Computed values

LiCmPo2 in R-3m, No. 166 / r2SCAN+rVV10 / DOS effective mass md* of the conduction band 0.74 m0 / 300 K effective density of conduction-band states NC 1.6e+19 cm⁻³ / energy separation to the next conduction band of the same spin 0.37 eV / effective hole mass 0.58 m0 / hole density-of-states effective mass 1.3 m0 / VB effective density of states at room temperature 3.6e+19 cm⁻³
CdSnAs2 in P-4m2 / r2SCAN+rVV10 / bulk modulus B0 58 GPa